rhombohedral GeTe, Pd_i defect; DD-RSH-CAM (remark: a lower state may be missing; a further charge may be stable; this method missed its lab check); stable dopant charge state q (the only one): 0.00 e